Computed values

amorphous InGaZnO4 cooled from the melt at 3 K/ps, O atom (bonded to 1 In and 3 Ga; 2.95 Å from the defect) at interstitial H (charge -1; as H on metal; nearest metals Ga at 1.6 Å, In at 2.1 Å, Zn at 2.6 Å, Zn at 3.2 Å and Zn at 3.3 Å); r2SCAN (remark: not checked against measurements; a learned potential made the glass; usually not the lowest form at this charge; includes a lasting rearrangement of the glass; without the cell's charged background, about 0.2 eV higher per unit of positive charge; with the core hole its sign may differ); initial-state O 1s core-level binding energy shift relative to the O average in the defect-free film: -0.10 eV; initial-state O 1s core-level shift (CLS) from the same atom's binding energy in the pristine structure: 0.14 eV